Simulation summary

Q: What does PBE0 give for Mg2SSe in I-42d, #122 (-1% isotropic strain within the (001) plane)?
A: The computed band gap E_g is 4.70 eV.

Task: estimate the r²SCAN result for Ge4TeSe7 in P3m1 (remark: doubtful: the cell and its end members may not have kept one structure).
Answer: ΔE_mix vs. P-3m1 GeTe2 and P-3m1 GeSe2 15.66 meV per atom